When the (001) face of Mo4 W3 [C2/m] (10.5 Å thick) is calculated with DFT (PBE), the density of electronic states g(E) within roughly 0.2 eV on either side of the Fermi level is 0.866 states/eV per atom.

We ran DFT (PBEsol) on a (0001) film of Ag (about 12 Å thick) and found that its density of electronic states g(E) within roughly 0.2 eV on either side of the Fermi level is 0.290 states/eV per atom.

We ran DFT (PBEsol) on PdNi3 [Pmmm] and found that its density of electronic states g(E) within roughly 0.2 eV on either side of the Fermi level is 1.655 states/eV per atom, its DOS spin polarization near E_F is -78.69 %, its polycrystalline shear modulus in the Voigt-Reuss-Hill approximation is 87.34 GPa, its polycrystalline Young's modulus (Hill) is 231.0 GPa and its largest local magnetic moment (spin contribution) is 0.698 μ_B.

When CaMnFeAs2 [I-4m2] is calculated with DFT (PBEsol), the density of electronic states g(E) within roughly 0.2 eV on either side of the Fermi level is 0.670 states/eV per atom, the DOS spin polarization near E_F is -41.72 % and the largest local magnetic moment (spin contribution) is 2.162 μ_B.

We ran DFT (PBE) on the (110) face of Si6 V1 W2 [Immm] (8.8 Å thick) and found that its density of electronic states g(E) within roughly 0.2 eV on either side of the Fermi level is 0.546 states/eV per atom.

We ran DFT (PBEsol) on Fe1 Si2 V1 [P21] and found that its density of electronic states g(E) within roughly 0.2 eV on either side of the Fermi level is 0.826 states/eV per atom.

We ran r2SCAN meta-GGA on the (10-11) face of Au2 In3 Sn1 [R-3m] (12.0 Å thick) and found that its density of electronic states g(E) within roughly 0.2 eV on either side of the Fermi level is 0.363 states/eV per atom.

We ran PBE+D3(BJ) on a sheet of Mo4STe7 [Pm] (1 layer) and found that its density of electronic states g(E) within roughly 0.2 eV on either side of the Fermi level is 0.322 states/eV per atom.

We ran PBE+D3(BJ) on Nb1 S4 Se2 W2 [Cm] and found that its density of electronic states g(E) within roughly 0.2 eV on either side of the Fermi level is 0.344 states/eV per atom.

When a two-dimensional crystal of O4 Pd1 W1 [Cmmm] (2-layer stack) is calculated with rev-vdW-DF2 (remark: doubtful), the density of electronic states g(E) within roughly 0.2 eV on either side of the Fermi level is 0.243 states/eV per atom.

We ran RPBE on Fe1 Ni1 Pt2 [Pmmm] and found that its density of electronic states g(E) within roughly 0.2 eV on either side of the Fermi level is 0.990 states/eV per atom, its average Fermi velocity is 3.261 10⁵ m/s, its DOS spin polarization near E_F is -45.76 % and its largest local magnetic moment (spin contribution) is 3.066 μ_B.

When the (11-20) face of Cr1 N1 [P-6m2] (9.4 Å thick) is calculated with DFT (PBE), the density of electronic states g(E) within roughly 0.2 eV on either side of the Fermi level is 0.932 states/eV per atom.

When the (0001) surface of α-Ti [P63/mmc] (6.9 Å film) is calculated with DFT (PBE), the density of electronic states g(E) within roughly 0.2 eV on either side of the Fermi level is 2.206 states/eV per atom.

When the (010) face of Co1 Fe2 [Fmmm] (4.0 Å thick) is calculated with DFT (PBE), the density of electronic states g(E) within roughly 0.2 eV on either side of the Fermi level is 0.793 states/eV per atom, the DOS spin polarization near E_F is -57.46 % and the largest local magnetic moment (spin contribution) is 2.787 μ_B.

We ran DFT (PBEsol) on the (100) face of As1 Fe1 Sn1 [Pmn21] (7.5 Å thick) (remark: doubtful) and found that its density of electronic states g(E) within roughly 0.2 eV on either side of the Fermi level is 0.555 states/eV per atom.

We ran PBE+D3(BJ) on the (001) face of Cu1 O4 Sr2 [I4/mmm] (12.1 Å thick) (remark: doubtful) and found that its density of electronic states g(E) within roughly 0.2 eV on either side of the Fermi level is 0.457 states/eV per atom.

When a two-dimensional crystal of Ta1 Te4 W1 [Cm] (1-layer) is calculated with DFT (PBEsol), the density of electronic states g(E) within roughly 0.2 eV on either side of the Fermi level is 0.652 states/eV per atom.

When Hf1 S4 Sn1 [C2/m] is calculated with DFT (PBEsol), the density of electronic states g(E) within roughly 0.2 eV on either side of the Fermi level is 0.088 states/eV per atom.

We ran DFT (PBE) on InGaNAs [P3m1] and found that its density of electronic states g(E) within roughly 0.2 eV on either side of the Fermi level is 0.344 states/eV per atom.

We ran DFT (PBEsol) on the (010) face of Si4 Ti1 V1 [P21/m] (7.1 Å thick) and found that its density of electronic states g(E) within roughly 0.2 eV on either side of the Fermi level is 0.551 states/eV per atom.

When the (11-20) face of As1 Ba2 C1 Sc1 [P-6m2] (4.2 Å thick) is calculated with AM05, the density of electronic states g(E) within roughly 0.2 eV on either side of the Fermi level is 0.701 states/eV per atom.

We ran DFT (PBE) on the (010) face of MnP-type NiGe (5.1 Å thick) and found that its density of electronic states g(E) within roughly 0.2 eV on either side of the Fermi level is 0.469 states/eV per atom.

We ran DFT (PBE) on a (110) film of MgSc2Al (about 7 Å thick) (remark: doubtful: the cell isn't fully relaxed) and found that its density of electronic states g(E) within roughly 0.2 eV on either side of the Fermi level is 0.987 states/eV per atom.

We ran DFT-LDA on Co1 Cu1 Sn2 [P-3m1] and found that its density of electronic states g(E) within roughly 0.2 eV on either side of the Fermi level is 0.661 states/eV per atom and its average Fermi velocity is 5.203 10⁵ m/s.

When the (010) surface of WIrO4 [Cmmm] (10.0 Å film) is calculated with DFT (PBE), the density of electronic states g(E) within roughly 0.2 eV on either side of the Fermi level is 0.411 states/eV per atom.

When MnP-type RhGe is calculated with rev-vdW-DF2, the density of electronic states g(E) within roughly 0.2 eV on either side of the Fermi level is 0.496 states/eV per atom.

We ran DFT (PBEsol) on the (001) face of Ge1 Si3 Ti2 [P2/c] (6.4 Å thick) and found that its density of electronic states g(E) within roughly 0.2 eV on either side of the Fermi level is 0.805 states/eV per atom.

When the (110) surface of TaNbC2 [P4/mmm] (4.4 Å film) is calculated with rev-vdW-DF2 (remark: doubtful), the density of electronic states g(E) within roughly 0.2 eV on either side of the Fermi level is 0.397 states/eV per atom.

We ran r2SCAN meta-GGA on Ba3Al2Si2 [Immm] and found that its density of electronic states g(E) within roughly 0.2 eV on either side of the Fermi level is 0.430 states/eV per atom.

When the (001) face of lacunar spinel GaTa4Se8 (10.3 Å thick) is calculated with r2SCAN meta-GGA, the density of electronic states g(E) within roughly 0.2 eV on either side of the Fermi level is 0.352 states/eV per atom.

When the (110) face of Be1 Os2 Si1 [Fm-3m] (6.1 Å thick) is calculated with DFT (PBEsol), the density of electronic states g(E) within roughly 0.2 eV on either side of the Fermi level is 0.775 states/eV per atom.

We ran DFT (PBE) on TaTiSi2 [Cmmm] and found that its density of electronic states g(E) within roughly 0.2 eV on either side of the Fermi level is 0.555 states/eV per atom and its average Fermi velocity is 4.622 10⁵ m/s.